Calculated properties

LAK on r2SCAN geometries run on amorphous 1:4:1 indium-gallium-zinc oxide, O atom (bonded to 2 Ga and 1 Zn at 1.85 to 1.94 Å), defect-free, melt-quenched sample 2 (remark: such values missed their lab check; a learned potential made the glass) finished: ¹⁷O C_Q = 3.93 MHz
transition-state theory on ωB97M-V//r2SCAN+rVV10 run on amorphous HfO2 with 6.7 OH per nm², reaction O-H* + HfCp(OMe)3 → O-Hf(OMe)3* + CpH (HfCp(OMe)3 = (cyclopentadienyl)trimethoxohafnium) at a full inhibitor layer of bis(dimethylamino)dimethylsilane (bound by SiMe2(NMe2)2 + H* → SiC4H12N* + C2H7N; 1.7 per nm²), less one molecule per cell,, 1.19 nm² cell, gas at 10 Pa (remark: not checked against measurements; a higher saddle may lie on the way; one patch of a glass that a learned potential made; with estimated vibrations) finished: common logarithm of the net per-site reaction rate in s⁻¹ at 150 °C, competition from other reactions ignored = -5.2, common logarithm of the net per-site reaction rate in s⁻¹ at 250 °C, competition from other reactions ignored = -1.7, common logarithm of the net per-site reaction rate in s⁻¹ at 350 °C, competition from other reactions ignored = -1.8
r²SCAN run on gallium zinc oxide (amorphous, 2 Ga per 1 Zn), Ga atom (bonded to 4 O at 1.83 to 1.95 Å), defect-free, melt-quenched sample 1 (remark: such values missed their lab check; a learned potential made the glass; the sign means little, as η is near 1) finished: C_Q (e²qQ/h) of ⁷¹Ga = 20.2 MHz, asymmetry parameter of the nuclear quadrupole interaction = 0.97
r²SCAN run on InGaZnO₄ (amorphous, low density, 5.53 g/cm³), Zn atom (bonded to 5 O; 2.72 Å from the defect) at interstitial H (charge -1; as H on metal; nearest metals Zn at 1.7 Å, Zn at 1.9 Å, Zn at 2.1 Å, Ga at 2.7 Å and Zn at 2.7 Å) (remark: not checked against measurements; a learned potential made the glass; usually not the lowest form at this charge; without the cell's charged background, about 0.2 eV higher per unit of positive charge; with the core hole its sign may differ) finished: initial-state chemical shift of the Zn 1s binding energy from its mean in the defect-free film = -0.80 eV, initial-state ΔBE(Zn 1s) vs. the same atom without the defect = -0.10 eV
r²SCAN run on alpha-quartz SiO2 (P3221), Hg on Si's site, net spin 1 μB at charge -1 and 0 μB at charge -2, in a metastable form at charge -1 (remark: this method missed its lab check) finished: (2−/1−) level relative to the valence band maximum = 3.09 eV, (2−/1−) level's depth below the conduction band minimum = 3.51 eV
r²SCAN run on YSi (No. 63), jump of one matrix silicon atom into an adjacent vacant silicon site, hop length 4.28 Å, hop vector (-1, 0, 0) in units of the lattice vectors a, b, c (remark: not checked against measurements; not relaxed in its magnetic state) finished: forward hop barrier = 4.26 eV
PBEsol run on α-Al₂O₃(0001)-supported Ta_4 cluster (bare support), no reaction with the surface (remark: the same calculation in r2SCAN+rVV10 missed its lab check; the flat form isn't level) finished: energy of the heaped or upright form less the flat-lying form = 0.61 eV
HSE06 run on a Si dangling bond (backed by three O) near the interface of SiO2 on Si0.75Ge0.25(110) strained to Si, 4.3 Å into the amorphous SiO2 from interface 2, total charge 0, reaction: Si• + HF → Si-F + H (remark: one path at one site in one model; not checked against measurements) finished: initial-state energy relative to the isolated neutral dangling bond and gas-phase HF = 0.08 eV, E_TS relative to neutral DB + HF(g) = 0.88 eV, energy of the reaction-path end point relative to the neutral dangling bond and HF at infinite separation = -0.85 eV, E(separated products) − E(separated reactants) = -0.96 eV
transition-state theory on r2SCAN+rVV10 run on bare W(110) slab, reaction Ru(tmm)(CO)3 → C7H5O3Ru* + H* (by C-H scission; Ru(tmm)(CO)3 = tricarbonyl(trimethylenemethane)ruthenium) at a full inhibitor layer of acetylacetone (enol) (bound by Hacac → C5H7O2* + ½ H2; 2.7 per nm²), less one molecule per cell,, 10 Pa gas pressure, 1.48 nm² cell (remark: not checked against measurements; assumes that the H is carried off; with estimated vibrations) finished: common logarithm of the net per-site reaction rate in s⁻¹ at 150 °C, competition from other reactions ignored = 4.2, common logarithm of the net per-site reaction rate in s⁻¹ at 250 °C, competition from other reactions ignored = 4.2, common logarithm of the net per-site reaction rate in s⁻¹ at 350 °C, competition from other reactions ignored = 4.1
RPBE run on isolated Mo adatom on H-covered Ru(0001) (1 ML H, fcc sites), adsorbate–surface reactions permitted (remark: the same calculation in r2SCAN+rVV10 missed its lab check; it reacts with the surface, and a lower structure may well be missing) finished: E_bind vs. free atom (> 0 if bound) = 3.22 eV
r2SCAN-D4//ωB97X-D3(BJ) run on gas-phase dissociative ionization e⁻ + Ru(iPrCp) → Ru + iPrCp⁺ (rearranged) + 2 e⁻ (remark: not checked against measurements; an atom's spin-orbit lowering may be too small) finished: thermodynamic threshold energy at 0 K = 10.16 eV
PBEsol ΔSCF on HSE06 geometries run on SiO₂/Si₃N₄, N atom (bonded to 2 Si at 1.62 Å with an angle of 128°; 3.5 Å from the defect's centre; 3.7 Å into the amorphous Si3N4 from the interface) at an N vacancy (charge -1; 5.8 Å into the amorphous Si3N4 from the interface) in a stack (remark: atoms' shifts narrowly missed their lab check; one small model of the interface) finished: N 1s core-level shift (CLS) referenced to the same atom in the defect-free cell = -2.57 eV, N 1s binding-energy shift excluding final-state screening, vs. the same atom with no defect = -2.43 eV, contribution of final-state screening to the nitrogen 1s XPS shift compared with the same atom without the defect = -0.14 eV
r2SCAN+rVV10 run on LaAlO₃ with the perovskite structure, (001) epilayer with -3% biaxial strain, sp. gr. I4/mcm (remark: not checked against measurements) finished: deformation energy vs. the unstressed lattice = 116.7 meV per formula unit, average in-plane stress (tensile positive) = -12.7 GPa
DD-PBE0 on HSE06 geometries run on bixbyite In2O3 (Ia-3), Si on In's site next to interstitial O, charge +2, spin 1/2, on the In site with 6 O at a mean 2.19 Å, about C1 symmetry, nucleus: In with 6 O at 2.11 to 2.21 Å, 2.6 Å from the atom with the most spin finished: NQCC of ¹¹⁵In = -116 MHz, spin density integrated over the atom's Voronoi cell = -0.002 electrons
PBEsol on HSE06 geometries run on wurtzite GaN, Ga vacancy neighboring a Mg substitutional on Ga (V_{Ga}–Mg_{Ga}), charge -1, spin 3/2, about C1 symmetry, nucleus: N with 3 Ga at 1.93 to 1.94 Å, 3.6 Å from the atom with the most spin finished: isotropic hyperfine parameter A_iso of ¹⁴N = 7.86 MHz, ¹⁴N anisotropic hyperfine constant b (A∥ = a + 2b) = 9.68 MHz, ¹⁴N nuclear quadrupole coupling constant = 2.46 MHz, spin density integrated over the atom's Voronoi cell = 0.651 electrons
PBE0-D3(BJ) run on gas-phase reaction TeMeCl → TeCl + Me (remark: spin-orbit coupling is treated only roughly) finished: BDE at 298 K = 218.5 kJ mol⁻¹, ΔS of reaction at T = 298 K and p = 1 bar = 133 J/(mol K)
PBE0-D3(BJ)//ωB97X-D3(BJ) run on dissociative attachment of a free electron to SnO(OH)₂ (gas phase, products Sn(OH)₂⁻ and O) (remark: not checked against measurements) finished: thermodynamic threshold energy at 0 K = 1.74 eV
r2SCAN-D4//ωB97X-D3(BJ) run on pre-reaction complex of the gas-phase ligand exchange AlH(CH₃)₂ + AlI₃ → AlH(CH₃)I + Al(CH₃)I₂, spin multiplicity 1 (remark: not checked against measurements) finished: ΔH(298 K) relative to separated reactants = -139.4 kJ mol⁻¹
transition-state theory on rev-vdW-DF2//r2SCAN+rVV10 run on amorphous Si₃N₄, surface groups: 4.3 NH₂/nm² + 4.3 NH/nm², reaction Ru(tmm)(CO)3 → Ru(tmm)(CO)2* + CO (Ru(tmm)(CO)3 = tricarbonyl(trimethylenemethane)ruthenium) at a full inhibitor layer of butylamine (bound by BuNH2 → C4H11N*; 1.7 per nm²), less one molecule per cell,, 10 Pa gas pressure, 1.16 nm² cell (remark: not checked against measurements; a lower path may exist; an unconfirmed saddle; its edge-sharing tetrahedra may be unusually reactive; one patch of a glass that a learned potential made; other bonds change too; the slab has a lower form; the top may be a constrained point on the way into the layer; with estimated vibrations) finished: Arrhenius activation energy at 250 °C, relative to the adsorbed state = 1.56 eV, log10 of the rate constant from the adsorbed state in s⁻¹ at 250 °C = -1.7, log10 of the back-reaction rate constant in s⁻¹ at 250 °C = 5.6, log10 of the probability of reaction per gas-surface collision at 250 °C = -14.3
r²SCAN run on TiN (No. 225), freestanding nanowire (growth direction [111], diameter 0.63 nm), wire stoichiometry Ti₁₂N₁₂, 24 atoms in the 1D unit cell (remark: not checked against measurements; magnetic here, unlike the bulk, perhaps spuriously) finished: excess energy with respect to bulk at 0 K = 1.185 eV/atom, effective surface energy γ_eff at 0 K (excess energy per nominal area) = 3.14 J/m^2
PBEsol run on O diffusion along the Σ9 (114)[1-10] symmetric tilt grain boundary in bcc Mo (remark: the same calculation in r2SCAN missed its lab check) finished: excess energy of O on a substitutional site over the most favorable O configuration there = 1.02 eV, energy difference between interstitial O and the most stable state of O there = 0.00 eV
ωB97X-D3(BJ) run on gaseous Nb(NtBu)⁺, triplet, cation of: (tert-butylimido)niobium finished: zero-point energy = 3.456 eV
HSEsol run on monoclinic ZrO₂ (No. 14), N substitutional on O neighboring a F substitutional on O (N_{O}–F_{O}), ground-state configuration in each charge state (remark: one charge would lose its carrier to a band; not checked against measurements) finished: (1−/0) level relative to the valence band maximum = 5.25 eV, pressure derivative of the (0/-1) level position above the valence-band maximum = 23 meV/GPa, linear pressure coefficient of E_CBM − ε(0/-1) = -16 meV/GPa
optB88-vdW//rev-vdW-DF2 run on surface reaction CH₃CHC(O)CHCHCHCH(ads) + O(ads) → CH₃CHC(O)CHCHCHC(ads) + OH(ads) on Ir(111) (remark: not checked against measurements) finished: Δ_rE for separately adsorbed species = 0.30 eV